Computed values

| Formula | Symmetry | Theory | Result |
|---|---|---|---|
| orthorhombic CoCu$_{5}$Ni$_{6}$ | #71 | TM | N(E) within ~0.4 eV of E$_{F}$ 1.066 states/eV per atom; spin polarization near E$_{F}$ -51.17 %; largest local spin magnetic moment μ$_{spin}$ 1.885 μB |
| monoclinic Ga$_{2}$MgTe$_{4}$ | #5 | PET-OMat-S (machine-learned potential) | relative energy E$_{rel}$ (reference: I$\bar{4}$2m ordering) -13.84 meV/atom |